DFT results

Compound  Symmetry  Case  Method  Surface formation energy [J/m^2]
GaAl4As5  Cm  (010) surface, 8.0 Å film  PBEsol  0.8